Simulation summary

substitutional Y_Hf defect at the (100) 180° domain wall of Pca2_1 HfO₂, tetragonal mode preserved across the wall, polar layers in registry, charge state -1, defect at (0, 0, 0) in the nonpolar parent cell, one defect per 51 Å² of wall
functional: LDA on r2SCAN+rVV10 geometries
remark: not checked against measurements; uncorrected for its images' field, which can attract the wall
magnitude of ΔE between the domains on either side of the wall: 0.004 eV

otherwise hydrogen-covered silicon (110) face, band of the Si-H stretch of SiH bonded to Si (one mode per cell) at the reacting site after the step SiH2Cl* → SiH* + HCl(g) (at two bonded surface atoms (Si-SiH2Cl and Si-H)), simulation cell of 1.3 nm²
functional: PBEsol
remark: the product may have lower forms
mean bond distance of the stretching bonds: 1.543 Å

gaseous SiF4(NH3), name: amminetetrafluorosilicon
functional: B2GP-PLYP-D3(BJ)//ωB97X-D3(BJ)
remark: not checked against measurements
first vertical ionization energy: 13.16 eV
adiabatic ionisation potential (AIP) for forming the cation as weakly bound fragments: 9.97 eV

tetragonal (P42/nmc) Hf0.5Zr0.5O2 with La on 6.25% of the cation sites and Ta on 6.25% of the cation sites, clamped to the polar phase's (001) plane at -2% biaxial strain, in its own lowest orientation, one quasi-random Hf14Zr14La2Ta2O64 cell
functional: r2SCAN+rVV10
remark: this method missed its lab check; functionals disagree widely
mean static relative permittivity at constant strain: 50.9
static ε_33^S/ε_0 (axis 3 along both the film normal and the fourfold axis): 21.6
lowest principal static κ at fixed strain: 21.6
intermediate principal component of the static permittivity tensor (clamped): 61.1
largest principal static dielectric constant at fixed strain: 69.9

cleavage of the CF₃–F bond in gas-phase CF₄
functional: CCSD(T)//ωB97X-D3(BJ)
remark: not checked against measurements
bond strength (BDE, 0 K): 5.56 eV

wurtzite zinc oxide, point defect Hf(Zn), defect charge +2, concentration 1e20 cm⁻³, carrier-phonon scattering not included
functional: HSE06 (partly with r2SCAN force constants) + T-matrix and Boltzmann transport
remark: the same calculation in r2SCAN missed its lab check on dopants that give free carriers; the change in the bonds probably reaches beyond the atoms calculated
average inverse relaxation time for phonon-defect scattering at 1.5 THz (mass term only): 5.2 ns⁻¹
average inverse relaxation time for phonon-defect scattering at 2 THz (mass term only): 40 ns⁻¹
average inverse relaxation time for phonon-defect scattering at 3 THz (mass term only): 36 ns⁻¹
average inverse relaxation time for phonon-defect scattering at 4 THz (mass term only): 28 ns⁻¹

decomposition of the PO adsorbate to O and P adatoms on mixed Al/Ir-terminated IrAl(110)
functional: r2SCAN+rVV10//rev-vdW-DF2
remark: the same calculation in rev-vdW-DF2 missed its lab check
E_a from the adsorbed reactant: 0.62 eV

clean ruthenium (0001) surface, reaction phenol → C6H5O* + H* (by C-H scission), 1.01 nm² supercell, gas pressure 10 Pa
functional: transition-state theory on optB88-vdW//r2SCAN+rVV10
remark: r2SCAN+rVV10 missed its lab check on sticking probabilities; with estimated vibrations
log10 k_fwd (k_fwd in s⁻¹, adsorbed reactant) at 250 °C: 5.9

β-Si3N4(0001) with 6.0 NH2 and 6.0 NH per nm², band of the umbrella of CH3 bonded to Si (2 modes per cell) at the reacting site after the step N-H* + SiMe3Cl → N-SiMe2Cl* + CH4, 1.5 nm² cell
functional: r2SCAN+rVV10
remark: not checked against measurements; the product may have lower forms
infrared band strength per cell for out-of-plane polarisation: 11 km/mol

unimolecular decomposition BCl₂(OSiH₃)⁻ → SiH₃O + BCl₂⁻ in vacuum
functional: ωB97M-V//ωB97X-D3(BJ)
remark: not checked against measurements; the ion is at best metastable
dissociation energy at 0 K: 4.94 eV

low-cristobalite SiO₂(101) (single-silanol coverage: 4.9 nm⁻²), band of the C-H stretch of CH bonded to two C (5 modes per cell) at the reacting site after the step O-H* + SiPh(OMe)3 → O-SiPh(OMe)2* + MeOH, simulation cell of 1.6 nm²
functional: r2SCAN+rVV10
remark: not checked against measurements; the product may have lower forms
infrared band strength per cell for out-of-plane polarisation: 20 km/mol

C2H4 adsorbed on Al-terminated θ-CuAl2(001)
functional: detailed balance with unit sticking on RPBE//rev-vdW-DF2
remark: the same calculation in rev-vdW-DF2 missed its lab check on binding energies
lg(k_des/s⁻¹) at T = 200 °C: 9.8
lg(k_des/s⁻¹) at T = 300 °C: 11.0
lg(k_des/s⁻¹) at T = 400 °C: 11.8